Q: What does HSE06 give for the point defect Zn_{Sn} in tetragonal rutile SnO2 (charge +1, spin 3/2, about Cs symmetry, nucleus: Sn with 6 O at 2.02 to 2.18 Å, 3.7 Å from the atom with the most spin, mean of 2 alike) (remark: a lower, rearranged state exists; the isotropic part lacks core polarization)?
A: The ¹¹⁹Sn isotropic hyperfine parameter is 47.2 MHz and the A_dip(¹¹⁹Sn) (A∥ = A_iso + 2A_dip) is 2.01 MHz.